DFT-r2SCAN predicts that an O atom (bonded to 3 In and 1 Ga; 3.52 Å from the defect) at an O vacancy holding one H (charge +1; as H on metal; the missing O was bonded to 3 In and 1 Ga; nearest metals Ga at 1.9 Å, In at 2.3 Å, In at 2.6 Å, In at 2.7 Å and Ga at 3.6 Å) in amorphous In-Ga oxide (In:Ga = 1:1) (remark: not checked against measurements; a learned potential made the glass; without the cell's charged background, about 0.2 eV higher per unit of positive charge; with the core hole its sign may differ) has an initial-state O 1s core-level shift (CLS) from the mean O binding energy in the defect-free film of 0.79 eV and an initial-state oxygen 1s core-electron binding energy minus that of the same atom without the defect of 0.15 eV.
binary-encounter-Bethe (BEB) theory on Hartree-Fock orbitals with an ωB97M-V threshold predicts that gaseous RuCp2 (name: bis(cyclopentadienyl)ruthenium) (remark: not checked against measurements) has a 8 eV total electron ionisation (EI) cross-section of 0.234 Å², a 10 eV total electron ionisation (EI) cross-section of 1.42 Å² and a 12 eV total electron ionisation (EI) cross-section of 3.32 Å².
HSE06 on r²SCAN geometries predicts that an O atom (neighbours In at 2.09 Å (which has 5 O), In at 2.11 Å (6 O), In at 2.27 Å (6 O), In at 2.40 Å (6 O); 2.71 Å from the defect) at interstitial H (charge -1; as H on metal; nearest metals Ga at 1.6 Å, In at 2.4 Å, In at 3.1 Å, In at 3.3 Å and Ga at 3.6 Å) in amorphous In-Ga-O with In:Ga = 3:1 (remark: such values missed their lab check; a learned potential made the glass; usually not the lowest form at this charge; includes a lasting rearrangement of the glass) has a ¹⁷O NMR quadrupolar coupling parameter C_Q of -2.15 MHz and a η (EFG) of 0.51.
r²SCAN+rVV10 predicts that a restructured bare (001) surface of monoclinic ZrO2 following uptake of 2.8 HCl per nm² (1.07 nm² supercell) (remark: a rebuilt layer, which a real surface needn't reach; from a provisional projection) has an avg. ICOHP (Zr–O back bonds, intact), before modification, surface Zr binding 1 added Cl of -4.83 eV and a mean ICOHP per intact Zr–O back bond in the modified surface, surface Zr carrying 1 added Cl of -4.51 eV.
DFT-PBEsol gives a 6-atom Al cluster on bare RuAl(110) (lowest form found, unreacted with the surface) (remark: the same calculation in r2SCAN+rVV10 missed its lab check; a larger cell may hold a lower, longer shape) an average adatom–adatom binding energy per atom of the cluster, isolated-adatom reference (positive = attractive) of -0.01 eV, a binding energy of one atom to the rest of the adsorbed cluster, relative to an isolated adatom (positive if bound) of 0.09 eV, an energy per atom relative to the bulk metal of -0.76 eV, a cohesive energy per atom of the adsorbed cluster, including its bonding to the surface, vs. free atoms (positive = bound) of 4.57 eV, a splitting energy into 4-atom + 2-atom adsorbed clusters of 0.17 eV and a splitting energy into 3-atom + 3-atom adsorbed clusters of -0.13 eV.
binary-encounter-Bethe (BEB) theory on Hartree-Fock orbitals with an ωB97M-V threshold gives gaseous La(SiMe3)Cl2 (name: dichloro(trimethylsilyl)lanthanum) (remark: not checked against measurements) a maximum of the total ionization cross section σ_ion(E) for electron collisions of 23.5 Å² and an electron energy at the peak of the ionisation cross section of 68 eV.
r²SCAN on HSE06 geometries gives a germanium-for-silicon substitution paired with a hafnium-for-silicon substitution in low quartz (SiO2) (charge -1, spin 1/2, about C1 symmetry, nucleus: Hf with 5 O at 1.92 to 2.55 Å, part of the defect, 3.14 Å from the atom with the most spin) (remark: a lower, rearranged state exists; the isotropic part lacks core polarization) a ¹⁷⁷Hf Fermi contact hyperfine interaction of 4.49 MHz and a ¹⁷⁷Hf anisotropic hyperfine parameter b (A∥ = a + 2b) of 0.26 MHz.
r²SCAN+rVV10//rev-vdW-DF2 predicts that the reaction Mo((CH3)3CN)2(CH3NCH2)(N(CH3)2)* → Mo((CH3)3CN)2(N(CH3)2)* + CH3NCH2* on Mo/Si-terminated tetragonal MoSi2(110) (remark: the same calculation in rev-vdW-DF2 missed its lab check; the barrier may be too low, as DFT didn't follow the whole path) has an ETS − EIS, with the adsorbed reactant as initial state of 0.39 eV.
r²SCAN with semicore states gives an O atom (bonded to 3 Ga at 1.86 to 1.95 Å) in amorphous Ga-Zn-O with Ga:Zn = 5:1 (defect-free quenched configuration #7) (remark: such values missed their lab check; a learned potential made the glass) a ¹⁷O NMR quadrupolar coupling parameter C_Q of 6.34 MHz.
r²SCAN+rVV10 predicts that a surface N atom (bonded to 3 Al, and to C of the adsorbate; 0.1 Å above the adsorbate-free surface's top heavy atom) beside intact adsorbed CF2 on bare AlN(10-10) (coverage 1.08 per nm²) (remark: at best metastable, as a reacted form is lower) has a minimum N–Al bond length of 1.87 Å, a N-Al bond length (max) of 1.96 Å and a N–C(ads) bond length of 1.50 Å.
DFT-HSE06 predicts that interstitial H near the interface of Al2O3 on Ge(001) (0.7 Å into the amorphous Al2O3 from interface 1, the upper (001) face of Ge against Al2O3, bonded to 1 O at charge +1, bonded to 1 O at charge -1) (remark: one site in one model; includes a wider rearrangement of the stack; the H stays a proton, with its electrons on the stack's own atoms; its depth differs with its charge; this method missed its lab check; includes rebonding) has a ΔQ (+1/-1) of 14.4 amu^½ Å.
TASK predicts that C on Ga's site with added H near the interface of Si3N4 on the polar faces of GaN (3.7 Å into the GaN from interface 1, the Ga face, (0001), of GaN against Si3N4) (remark: one site in one model; the passivant doesn't stay bonded at the defect; the same calculation in HSE06 missed its lab check) has an ε(+2/0) − E_VBM, GaN of 1.63 eV.
ωB97M-V/SMD//B3LYP-D4 predicts that neutral Zr–O bond hydrolysis in ZrF3–OZr(OH)3 (ZrO2 cluster model) in water (hydrolyzed in pure water, 3 more waters included explicitly) (remark: this method missed its lab check; the metal has fewer neighbors than in many solids, so may react far more easily than its film; the metal may hold too few waters; ωB97M-V's barriers on metals are below measured ones; forms with a further bridge, which can be much lower, were left out) has a Gibbs free energy of activation ΔG‡ at 25 °C for the greatest climb from the reactants or any previously reached minimum of 50.5 kJ mol⁻¹ and a lg(k/s⁻¹) per bond from Eyring theory in pure H2O at 25 °C of 3.9.
HSE06 (relaxed in HSE06) predicts that a-In-Ga-Sn-O (In:Ga:Sn = 4:1:1) containing an H_i defect (N = 155 atoms, sample 3, EF − E_CBM = 0, with respect to ½H2) (remark: a learned potential made the glass; not checked against measurements; includes a lasting rearrangement of the glass) has an energy of formation at the most favourable site as a hydroxyl group with two neighbouring trapped electrons (charge -1) of -0.27 eV.
DFT-PBEsol gives cleavage on the (001) plane of FePd (space group P4/mmm) (L10 structure, cut between atomic planes 1.86 Å apart, with Fe outermost on one side and Pd on the other) a largest local moment μ_max for a cleavage gap opened by 1.4 Å without relaxation of 2.99 Bohr magnetons, a largest local moment μ_max for a cleavage gap opened by 1.9 Å without relaxation of 2.99 Bohr magnetons, a largest local moment μ_max for a cleavage gap opened by 2.6 Å without relaxation of 2.98 Bohr magnetons, a largest local moment μ_max for a cleavage gap opened by 3.6 Å without relaxation of 2.97 Bohr magnetons and a maximum local magnetic moment at large rigid separation of 2.97 Bohr magnetons.
PBEsol + harmonic transition-state theory on rescaled r²SCAN geometries and vibrations gives diffusion of interstitial chlorine in Hf (space group P63/mmc, no. 194) (fastest diffusion direction, in the (001) plane, p(HCl) = p(H2) = 1 bar, assuming a dilute solution and no compound formation) (remark: not checked against measurements) a log10 permeability in atoms/(m·s) at 100 °C of -10.5, a log10 permeability in atoms/(m·s) at 400 °C of 1.9 and a log10 permeability in atoms/(m·s) at 800 °C of 7.8.